DFT results

At the r²SCAN level, a (110)-oriented surface of triclinic Cu$_3$Mo$_2$O$_9$ (P$\bar{1}$, no. 2) shows an ionization potential of 6.6 eV.
At the r²SCAN level, the (111) surface of Y4Zr3O12 (P-1) shows an ionization potential of 6.3 eV.
According to r²SCAN, the (010) surface of SrMg3GeN4 (Cm) has an ionization potential of 3.9 eV.
According to r²SCAN, the (102) surface of AgZn2AlS4 (I-42m) has an ionization potential of 6.1 eV.